Computed values

At the B1WC level, O_N (4-fold site) in β-NaN3 (1 in 39) shows a total spin moment m_s of the cell of 1 μ_B and a maximum atom-resolved spin moment of 0.372 μ_B. At the PBEsol level, Sb_Se (site 2 of 5) in ordered Cd0.2Hg0.8S0.5Se0.5 in Cm (10% Sb) (remark: doubtful) shows a total spin moment m_s of the cell of 0.105 μ_B and a maximum atom-resolved spin moment of 0.026 μ_B. At the r²SCAN+rVV10 level, Tl_Cd (next to 4 Se) in ordered Cd0.5Zn0.5Se0.75Te0.25 in Pm (12.5% Tl) shows a total spin moment m_s of the cell of 0.926 μ_B and a maximum atom-resolved spin moment of 0.177 μ_B. According to MS1, Fe substituting for Pb in alpha-PbO2 in Pbcn (25% Fe) has a total spin moment m_s of the cell of 2.02 μ_B and a maximum atom-resolved spin moment of 1.635 μ_B. According to PBEsol, Pt substituting for Cu in CuBS2 in I-42d (1 in 8) (remark: doubtful) has a total spin moment m_s of the cell of 0.024 μ_B and a maximum atom-resolved spin moment of 0.008 μ_B. According to r²SCAN, Br_S in Sc3CrS6 in R-3 (4.17% Br) has a total spin moment m_s of the cell of 13 μ_B and a maximum atom-resolved spin moment of 3.228 μ_B. According to LDA, Cd substituting for Sb (site 3 of 3) in a sheet of ScSb3Se4Te2 (1 in 6) (remark: doubtful) has a total spin moment m_s of the cell of 0.001 μ_B and a maximum atom-resolved spin moment of 0.000 μ_B. According to PBEsol, Si_As (site 3 of 3) in ordered InP0.25As0.75 in P222_1 (1 in 12) (remark: doubtful) has a total spin moment m_s of the cell of 0.184 μ_B and a maximum atom-resolved spin moment of 0.042 μ_B. At the r²SCAN+rVV10 level, Cr_Si in MgSiO3 post-perovskite in Cmcm (16.7% Cr) shows a total spin moment m_s of the cell of 2 μ_B and a maximum atom-resolved spin moment of 1.820 μ_B. At the LDA level, neutral Va_Sn in MgGaSnN3 in Cc (36-atom cell) shows a total spin moment m_s of the cell of 3.997 μ_B and a maximum atom-resolved spin moment of 1.047 μ_B. At the HSE06 level, Li_Cd in ordered Mg0.5Cd0.25Hg0.25Se in P3m1 (1 in 4) (remark: doubtful) shows a total spin moment m_s of the cell of 0.000 μ_B and a maximum atom-resolved spin moment of 0.000 μ_B. According to r²SCAN+rVV10, Sb_Pb in Na2PbI4 in Cmmm (1 in 4) has a total spin moment m_s of the cell of 1 μ_B and a maximum atom-resolved spin moment of 0.528 μ_B. According to PBEsol, a neutral Br vacancy (next to 3 Fr and 3 Rb) in FrRb2Br3 in P-3m1 (24-atom cell) (remark: doubtful: the moment doesn't fit the electron count, so bands are partly filled on this k-mesh) has a total spin moment m_s of the cell of 0.897 μ_B and a maximum atom-resolved spin moment of 0.015 μ_B. At the SCAN+rVV10 level, neutral Zn_Te (site 1 of 2) in BeZnTe2 in Pmc2_1 (32-atom cell) shows a total spin moment m_s of the cell of 2 μ_B. At the r²SCAN+D3(BJ) level, Sc_Ca (site 1 of 2) in two-layer pseudowollastonite (CaSiO3) in C2/c (1 in 6) shows a total spin moment m_s of the cell of 1 μ_B and a maximum atom-resolved spin moment of 0.574 μ_B. According to LDA, Cr_In in zinc-blende InN (1 in 16) (remark: doubtful: the moment doesn't fit the electron count, so bands are partly filled on this k-mesh) has a total spin moment m_s of the cell of 2.037 μ_B and a maximum atom-resolved spin moment of 1.863 μ_B. At the PBEsol level, Ni substituting for Mn in Rb2MnF4 in C2/m (1 in 4) (remark: doubtful: it relaxed to a cell whose proportions differ from the given one's by over 8%) shows a total spin moment m_s of the cell of 2.997 μ_B and a maximum atom-resolved spin moment of 4.482 μ_B. According to rVV10, Br substituting for Se (site 3 of 7) in Ga5Al3TeSe7 in P3m1 (1 in 21) (remark: doubtful) has a total spin moment m_s of the cell of 0.500 μ_B and a maximum atom-resolved spin moment of 0.029 μ_B. At the r²SCAN level, neutral Va_F in FrRuF6 in R-3m (24-atom cell) shows a total spin moment m_s of the cell of 8 μ_B and a maximum atom-resolved spin moment of 1.833 μ_B. At the PBEsol level, Sn_Fe in NaFeO2 in Pc (1 in 8) (remark: doubtful: it relaxed to a cell whose proportions differ from the given one's by over 8%) shows a total spin moment m_s of the cell of 4 μ_B and a maximum atom-resolved spin moment of 3.314 μ_B. At the r²SCAN level, neutral Va_Ge in GeAl2O4 in Ama2 (42-atom cell) shows a total spin moment m_s of the cell of 0.000 μ_B and a maximum atom-resolved spin moment of 0.176 μ_B. According to N12, Lu_Hf in tetragonal SrHfO3 (1 in 6) has a total spin moment m_s of the cell of 1.001 μ_B and a maximum atom-resolved spin moment of 0.185 μ_B. According to PBEsol, neutral F_i in LiCaGaF6 in P312 (27-atom cell) has a total spin moment m_s of the cell of 1 μ_B and a maximum atom-resolved spin moment of 0.554 μ_B. According to r²SCAN, Rh substituting for Zn in zinc-blende ZnS in F-43m (3.7% Rh) has a total spin moment m_s of the cell of 3 μ_B and a maximum atom-resolved spin moment of 1.730 μ_B. At the WC level, Ru_Si in Mg2SiO4 in Cmc2_1 (1 in 6) shows a total spin moment m_s of the cell of 2 μ_B. At the rVV10 level, Ge_N in C2NH8Br in P2_1/m (1 in 4) shows a total spin moment m_s of the cell of 1 μ_B and a maximum atom-resolved spin moment of 0.198 μ_B. At the PBEsol level, Ga_Fe in a sheet of Fe2NiTe2 (1 in 8) (remark: doubtful) shows a total spin moment m_s of the cell of 16.52 μ_B. At the r²SCAN level, P_O (site 2 of 3) in KLaTi2O6 in Imm2 (1 in 24) shows a total spin moment m_s of the cell of 1 μ_B and a maximum atom-resolved spin moment of 0.472 μ_B. According to r²SCAN, neutral Va_F in RbBiF6 in R-3 (24-atom cell) has a total spin moment m_s of the cell of 1 μ_B and a maximum atom-resolved spin moment of 0.169 μ_B. According to PBEsol, Bi substituting for Cd in Ag2CdGeS4 in Pmn21 (1 in 4) (remark: doubtful: the moment doesn't fit the electron count, so bands are partly filled on this k-mesh) has a total spin moment m_s of the cell of 0.800 μ_B and a maximum atom-resolved spin moment of 0.160 μ_B. According to r²SCAN+D3(BJ), N substituting for O (next to 4 Mg and 2 Zn) in MgZnO2 in P2/m (1 in 16) has a total spin moment m_s of the cell of 1 μ_B and a maximum atom-resolved spin moment of 0.474 μ_B. According to PBEsol, Bi_Ni (site 1 of 2) in kagome-staircase Ni3V2O8 (1 in 6) has a total spin moment m_s of the cell of 9 μ_B and a maximum atom-resolved spin moment of 1.421 μ_B.